DFT results

Experimentally, Bi2(SeO3)3 (phase not stated) has a formation enthalpy of -1401.8 kJ/mol, or -1.0378 eV/atom (298.15 K, solution calorimetry). Within r2SCAN, Bi2(SeO3)3 (P21/c) is found to have an E_form of -1.1 eV/atom.

GaSc4S3 (I4/mmm) was studied in r2SCAN, where its E_form equals -1.8 eV/atom.

Within r2SCAN+rVV10, GaSnBi (I4mm) is found to have an E_form of 0.2 eV/atom.

Li5MoO5 (C2/m) was studied in r2SCAN, where its E_form equals -2.1 eV/atom.

Within r2SCAN+rVV10, ZnLi3 (Fm-3m) is found to have an E_form of -0.1 eV/atom.

Experiment gives Ca3Al2O6 (amorphous) a formation enthalpy of -848 kcal/mol (298 K, glass). C3A (R3) was studied in HSE06, where its E_form equals -3.1 eV/atom.

1T-RhTe2 (P-3m1) was studied in optB86b-vdW, where its E_form equals -0.4 eV/atom.

CoMoSi (Pnma) was studied in PBEsol, where its E_form equals -0.6 eV/atom.

Within r2SCAN, Ag2KAs2 (I4/mmm) is found to have an E_form of -0.2 eV/atom.

Ga2Mg2Te5 (P-3m1) was studied in r2SCANh, where its E_form equals -0.7 eV/atom.

Within r2SCAN, Pd4CaTe2 (P42/mnm) is found to have an E_form of -0.7 eV/atom.

When CuInTe2 (I-42d) is measured, the formation enthalpy is -107.1 kJ/mol. CuInTe2 (I-42d) was studied in r2SCAN, where its E_form equals -0.4 eV/atom.

SnZnF4 (Cmc21) was studied in r2SCAN+rVV10, where its E_form equals -2.5 eV/atom.

SnTi2CaO6 (Amm2) was studied in r2SCANh, where its E_form equals -3.0 eV/atom.

Within r2SCAN+rVV10, Pd4SrSb2 (I4/mcm) is found to have an E_form of -0.7 eV/atom.

Within r2SCAN, Hg2MgTb3 (Cmmm) is found to have an E_form of -0.4 eV/atom.